Within BEEF-vdW, a neutral Te-on-Ag antisite defect (Te(Ag)) in monoclinic AgCuSnTe3 (P21/m) (24-atom simulation cell, with respect to the elemental phases) (remark: doubtful: it includes the strain energy of another functional's geometry) is found to have an E_f of 0.57 eV.

Within PBEsol, a neutral Te vacancy (next to 1 Ag, 2 Ge and 3 La) in LaAgGeTe3 (P21/m) (24-atom cell, from the pure elements) is found to have an E_f of 2.33 eV.

The neutral B vacancy (V(B)) in rhombohedral AlBNP (R3m) (64-atom simulation cell, with respect to the elemental phases) was studied in LDA (remark: doubtful: it includes the strain energy of another functional's geometry), where its E_f equals 3.32 eV.

A neutral P-on-Pd antisite defect (P(Pd)) in trigonal ZrPd2P2 (P-3m1) (30-atom simulation cell, with respect to the elemental phases) was studied in HSE06 (remark: doubtful: it includes the strain energy of another functional's geometry), where its E_f equals 1.79 eV.

The neutral Mn vacancy (V(Mn)) in trigonal Mn6CN2 (P-31m) (27-atom simulation cell, with respect to the elemental phases) was studied in MACE-MPA-0 (machine-learned potential), where its E_f equals 1.28 eV.

A neutral Ag vacancy in AgS2 (Pa-3) (24-atom cell, S-rich) was studied in r2SCAN, where its E_f equals 0.63 eV.

The neutral Pd vacancy (V(Pd)) in trigonal ZrPdTe4 (P-3m1) (24-atom simulation cell, with respect to the elemental phases) was studied in PET-MAD-S 1.6 (machine-learned potential) (remark: doubtful: it includes the strain energy of another functional's geometry), where its E_f equals 2.05 eV.

The neutral Al vacancy (V(Al)) (site 2 of 2) in orthorhombic ordered Ga0.25Al0.75P (Amm2) (32-atom simulation cell, with respect to the elemental phases) was studied in HSE06 (remark: doubtful: it includes the strain energy of another functional's geometry), where its E_f equals 5.76 eV.

Within HSE06, a neutral Ag-on-Sc antisite defect (Ag(Sc)) (14-fold site) in rhombohedral Sc4Ag2ZnAl (R-3m) (32-atom simulation cell, with respect to the elemental phases) (remark: doubtful: it includes the strain energy of another functional's geometry) is found to have an E_f of 0.80 eV.

A neutral Al-on-Ge antisite defect (Al(Ge)) in trigonal Y3Al4Ge2 (P31m) (27-atom simulation cell, with respect to the elemental phases) was studied in r²SCAN+D3(BJ)-ATM, where its E_f equals 0.87 eV.

The neutral Cd vacancy (V(Cd)) in trigonal OsCd2C6N6 (P-31m) (30-atom simulation cell, with respect to the elemental phases) was studied in LDA (remark: doubtful: it includes the strain energy of another functional's geometry), where its E_f equals 5.49 eV.

Within SOGGA, the neutral Ti vacancy (V(Ti)) (next to 7 Co, 1 Ta and 6 Ti) in orthorhombic Ti6TaCo5 (Immm) (24-atom simulation cell, with respect to the elemental phases) (remark: doubtful: it includes the strain energy of another functional's geometry) is found to have an E_f of 3.04 eV.

The neutral Ta vacancy (V(Ta)) in rhombohedral Ta2CoAl3 (R-3m) (24-atom simulation cell, with respect to the elemental phases) was studied in PET-OMat-S (machine-learned potential), where its E_f equals 3.10 eV.

Within PBEsol, neutral N in an interstitial position (N(i)) in tetragonal TaNb14Mo (P4/mmm) (32-atom simulation cell, with respect to the elemental phases) is found to have an E_f of -2.73 eV.

Within r2SCAN, a neutral Pt-on-Cr antisite in CrCoPt2 (P4/mmm) (32-atom cell, from the pure elements) (remark: doubtful: the cell may not be fully relaxed) is found to have an E_f of 0.38 eV.

A neutral Ge vacancy (site 3 of 3) in SiGe (C2) (30-atom cell, Ge-rich) was studied in OFR2 (remark: doubtful: it includes the strain energy of another functional's geometry), where its E_f equals 3.41 eV.

Within r2SCAN, the neutral Pt vacancy (V(Pt)) (site 1 of 4) in monoclinic CoPt4Ni3Si8 (Pm) (32-atom simulation cell, with respect to the elemental phases) is found to have an E_f of 2.29 eV.

Within optB88-vdW, the neutral La vacancy (V(La)) (15-fold site) in orthorhombic La3Pd (Cmcm) (supercell of 24 atoms, under palladium-rich conditions) (remark: doubtful: it includes the strain energy of another functional's geometry) is found to have an E_f of 1.54 eV.

The neutral Te vacancy (V(Te)) (site 1 of 2) in monoclinic Y4SiSbTe2 (P2/m) (32-atom simulation cell, with respect to the elemental phases) was studied in r2SCAN, where its E_f equals 4.23 eV.

A neutral Si vacancy in Ge5Si (R32) (48-atom cell, Ge-rich) was studied in PBEsol, where its E_f equals 2.41 eV.

A neutral Sc-on-Ga antisite defect (Sc(Ga)) in tetragonal ScRu2Ga2 (P4/mbm) (30-atom simulation cell, with respect to the elemental phases) was studied in PET-OMAD-S (machine-learned potential) (remark: doubtful: the cell's symmetry or starting geometry may have kept it from a lower structure), where its E_f equals 0.29 eV.

Within PBEsol, the neutral Sn vacancy (V(Sn)) (site 3 of 3) in monoclinic Sn3GeO5 (P21) (36-atom simulation cell, with respect to the elemental phases) (remark: doubtful: the cell isn't fully relaxed) is found to have an E_f of 2.27 eV.

Within HSE06, a neutral Zr-on-Ti antisite defect (Zr(Ti)) (site 1 of 4) in trigonal ZrTi4NbN6 (P3m1) (48-atom simulation cell, with respect to the elemental phases) (remark: doubtful: it includes the strain energy of another functional's geometry) is found to have an E_f of -0.06 eV.

Within optB88-vdW, a neutral Ta self-interstitial (Ta(i)) in monoclinic HfTa2SnSe8 (P2/m) (36-atom simulation cell, with respect to the elemental phases) (remark: doubtful: it includes the strain energy of another functional's geometry) is found to have an E_f of 0.15 eV.